crystal & symmetry & method & result & measured \\
\hline
BiSb & R-3c & r²SCAN+rVV10 & calculated density 7.75 g/cm3; energy relative to the most stable decomposition products 62 meV atom⁻¹; energy of cohesion 2.62 eV atom⁻¹; DOS(E$_F$) 0.11 per eV per atom & BiSb (R-3m): density 8.392 g/cm³ (284.15 K, specific gravity of Bi-Sb alloy) \\
W(NH$_3$)O$_3$ & Pc, monoclinic & r²SCAN+rVV10 & calculated density 5.48 g/cm3; energy relative to the most stable decomposition products -25 meV atom⁻¹; energy of cohesion 4.99 eV atom⁻¹ & - \\
TiIrVO$_6$ & P-42$_1$m, tetragonal & r2SCAN & calculated density 6.93 g/cm3; energy relative to the most stable decomposition products 64 meV atom⁻¹; energy of cohesion 5.98 eV atom⁻¹ & - \\
K$_3$V$_2$AsO$_8$ & P1, triclinic & r2SCAN & calculated density 3.07 g/cm3; energy relative to the most stable decomposition products 40 meV atom⁻¹; energy of cohesion 4.93 eV atom⁻¹ & - \\
CdSnSe$_2$ & Cmc2$_1$, orthorhombic & r2SCAN & calculated density 5.34 g/cm3; energy relative to the most stable decomposition products 60 meV atom⁻¹; energy of cohesion 2.90 eV atom⁻¹ & - \\
La$_4$Bi$_2$MgO$_4$ & Cmce, orthorhombic & r2SCAN & calculated density 7.52 g/cm3; energy relative to the most stable decomposition products 39 meV atom⁻¹; energy of cohesion 5.70 eV atom⁻¹ & - \\
LiMgZnBeScSe$_5$ & Pm, monoclinic & r2SCAN & calculated density 4.41 g/cm3; energy relative to the most stable decomposition products 51 meV atom⁻¹; energy of cohesion 3.86 eV atom⁻¹ & - \\
KAlOS & Cmce, orthorhombic & r²SCAN+rVV10 & calculated density 2.26 g/cm3; energy relative to the most stable decomposition products 107 meV atom⁻¹; energy of cohesion 4.82 eV atom⁻¹ & - \\
ZrTaC$_2$ & P6$_3$/mmc, hexagonal & r2SCAN & calculated density 10.26 g/cm3; energy relative to the most stable decomposition products 92 meV atom⁻¹; energy of cohesion 8.02 eV atom⁻¹; DOS(E$_F$) 0.56 per eV per atom & - \\
B$_{18}$C$_5$N$_{17}$ & I-4, tetragonal & PBEsol & calculated density 3.47 g/cm3; DOS(E$_F$) 0.11 per eV per atom & - \\
Na$_2$CaTaAs$_3$ & Pnma, orthorhombic & r2SCAN & calculated density 4.66 g/cm3; energy relative to the most stable decomposition products 77 meV atom⁻¹; energy of cohesion 3.71 eV atom⁻¹ & - \\
K$_{15}$O$_8$ & F-43m, cubic & r2SCAN & calculated density 2.32 g/cm3; energy relative to the most stable decomposition products 39 meV atom⁻¹; energy of cohesion 2.67 eV atom⁻¹ & - \\
Sn3GeS8 & P-4 & r²SCAN+rVV10 & calculated density 3.62 g/cm3; energy relative to the most stable decomposition products 81 meV atom⁻¹; energy of cohesion 3.67 eV atom⁻¹ & - \\
Lu$_4$Sc$_{11}$O$_{21}$ & P-1, triclinic & PBEsol & calculated density 6.33 g/cm3; energy relative to the most stable decomposition products 23 meV atom⁻¹; DOS(E$_F$) 0.10 per eV per atom & - \\
Ti4PbC3 & R-3m & r2SCAN & calculated density 7.04 g/cm3; energy relative to the most stable decomposition products 27 meV atom⁻¹; energy of cohesion 6.38 eV atom⁻¹; DOS(E$_F$) 0.42 per eV per atom & - \\
KNa$_2$Cu$_2$AgP$_2$ & P-3m1, trigonal & r2SCAN & calculated density 3.81 g/cm3; energy relative to the most stable decomposition products 13 meV atom⁻¹; energy of cohesion 2.96 eV atom⁻¹ & - \\
SrRh$_6$As$_4$ & P-6m2, hexagonal & LDA & calculated density 9.98 g/cm3; DOS(E$_F$) 0.48 per eV per atom & - \\
KHf$_4$Nb$_8$C$_8$Se$_8$ & P3m1, trigonal & r2SCAN & calculated density 6.86 g/cm3; energy relative to the most stable decomposition products 88 meV atom⁻¹; energy of cohesion 6.46 eV atom⁻¹; DOS(E$_F$) 0.28 per eV per atom & - \\
FeCo7Cu2Te2 & P-3m1 & r2SCAN & calculated density 7.78 g/cm3; energy relative to the most stable decomposition products 86 meV atom⁻¹; energy of cohesion 4.17 eV atom⁻¹; DOS(E$_F$) 0.64 per eV per atom & - \\
RbInO$_2$ & R-3m, rhombohedral & r2SCAN & calculated density 6.22 g/cm3; energy relative to the most stable decomposition products -53 meV atom⁻¹; energy of cohesion 3.94 eV atom⁻¹ & - \\
La2Hf2O7 & P21 & r2SCAN & calculated density 7.91 g/cm3; energy relative to the most stable decomposition products 40 meV atom⁻¹; energy of cohesion 7.49 eV atom⁻¹ & La2Hf2O7 (pyrochlore, Fd-3m): density 7.84 g/cm³ \\
YCuO$_3$ & P-4m2, tetragonal & r²SCAN+U & calculated density 5.51 g/cm3 & - \\
Ca$_2$CdO$_3$ & C2/m, monoclinic & r2SCAN & calculated density 4.94 g/cm3; energy relative to the most stable decomposition products 0 meV atom⁻¹; energy of cohesion 4.87 eV atom⁻¹ & - \\
strontium orthoplumbate & Pbam, orthorhombic & r2SCAN & calculated density 6.75 g/cm3; energy relative to the most stable decomposition products -41 meV atom⁻¹; energy of cohesion 4.81 eV atom⁻¹ & - \\